Zn_i in amorphous Si2N2O, charge 0, mean over cells' lowest sites; DFT (r2SCAN) (remark: a learned potential made the glass; the guest binds to a flaw of the glass in some cells); net spin moment 0.0 μB
O vacancy with added S near the amorphous SiO2/amorphous InGaZnO4 interface, 0.3 Å into the amorphous SiO2 from interface 1; hybrid DFT (HSE06) (remark: one site in one model; its depth differs with its charge); net spin moment (charge state +2) 0.00 μB; length of the S atom's shortest bond, to O (charge state +2) 1.687 Å; intrinsic atomic orbital (IAO) charge of the S atom (charge state +2) 0.11 e
O vacancy with added NH near the interface of SiO2 on the polar faces of 4H-SiC, 0.7 Å into the amorphous SiO2 from interface 2, the C face, (000-1), of 4H-SiC against SiO2; hybrid DFT (HSE06) (remark: one site in one model; the passivant doesn't stay bonded at the defect); net spin moment (charge state +2) 0.00 μB
O interstitial near the amorphous HfO2/amorphous InGaZn4O7 interface, 5.1 Å into the amorphous InGaZn4O7 from interface 2, bonded to 2 Ga + 2 Zn at charge 0, bonded to 2 Ga + 2 Zn at charge -2; hybrid DFT (HSE06) (remark: one site in one model; the defect moves or rebonds away from this site); net spin moment (charge state -2) 0.00 μB; length of the O atom's shortest bond, to Ga (charge state -2) 1.931 Å; intrinsic atomic orbital (IAO) charge of the O atom (charge state -2) -0.98 e
Ge vacancy near the GeO2/Ge(001) interface, 2.1 Å into the Ge from interface 1, at a site bonded to 4 Ge; hybrid DFT (HSE06) (remark: one site in one model; the defect moves or rebonds away from this site); net spin moment (charge state -2) 0.00 μB; shortest distance across the vacancy, Ge-Ge (charge state -2) 2.51 Å
V_Si defect in the near-interface region of SiO2-on-Si0.75Ge0.25(001) with Si0.75Ge0.25 pseudomorphically strained to Si, 7.8 Å into the Si0.75Ge0.25 from interface 1, at a site bonded to 1 Ge + 3 Si; hybrid DFT (HSE06) (remark: one site in one model); net spin moment (charge state +2) 0.00 μB; shortest distance across the vacancy, Si-Ge (charge state +2) 2.92 Å
In vacancy with added H near the amorphous HfO2/amorphous In2O3 interface, 0.8 Å into the amorphous In2O3 from interface 1; hybrid DFT (HSE06) (remark: one site in one model); net spin moment (charge state +3) 1 μB; length of the H atom's shortest bond, to O (charge state +3) 0.966 Å; intrinsic atomic orbital (IAO) charge of the H atom (charge state +3) 0.39 e; largest Hirshfeld spin of one atom, on O (charge state +3) 0.50 μB
an N dangling bond (backed by two Si and one Ga) with added H near the interface of Si3N4 on the polar faces of GaN, 1.1 Å into the amorphous Si3N4 from interface 1, the Ga face, (0001), of GaN against Si3N4; hybrid DFT (HSE06) (remark: one site in one model); net spin moment (charge state 0) 0.00 μB